Computed values

formula & symmetry & case & theory & remark & ionization energy [eV] & experiment \\
\hline
zinc-blende SiC & - & (110) surface, H-capped slab of thickness 6.2 Å & GGA-PBEsol & - & 5.14 & - \\
MgZn3S2Se2 & P3m1 & (11-20) surface, 10.0 Å thick film & PBEsol+D3 & - & 5.82 & - \\
GaAl2SbAs2 & P3m1 & (11-20) surface, 6.3 Å thick film & GGA-PBE & - & 5.09 & - \\
alpha-HgI2 & P42/nmc & two-dimensional structure, N = 2 layers & r2SCAN+D3(BJ) & - & 6.30 & - \\
Al2TeSe & R3m & two-dimensional structure, N = 3 layers & PBE+SOC & doubtful & 4.64 & - \\
GeSiO4 & C2221 & (110) surface, 14.9 Å thick film & GGA-PBEsol & - & 8.29 & - \\
B6P & R-3m & (0001) surface, 7.9 Å thick film & HSE & - & 6.04 & - \\
Cd2AsPSe6 & - & neutral antisite Se on the Cd sublattice (site 2 of 2) in a sheet, calculated in a cell of 30 atoms & r²SCAN & doubtful & 5.80 & - \\
AlN & - & (10-10) surface, 10.8 Å thick film & HSE06@PBE & - & 6.55 & AlN (P63mc): ionisation energy 9.5 eV (air-exposed epitaxial film, unchanged after sputter and anneal, synchrotron ARUPS) \\
CuPt-ordered Ga2AsSb & R3m & (11-20) surface, 10.4 Å film & PBE+D3(BJ) & - & 4.67 & - \\
alpha-Ga2O3 & R-3c & (0001) surface, 9.1 Å thick film & GGA-PBE & - & 6.84 & - \\
CdZnTe2 & Pmn21 & (100) surface, 6.8 Å thick film & BLYP+D3(BJ) & - & 5.09 & - \\